formula & space group & system & functional & lattice constant a [Å] & lattice constant c [Å] & mean distance from the doped site to its 3 nearest neighbours [Å] & change in volume per atom [%] \\
\hline
PbAl₂SnO₆ & R3 & phosphorus incorporated on the oxygen sublattice (site 1 of 2), 8.33% P & GGA-PBE & 5.475 & 14.45 & 2.473 & 8.605 \\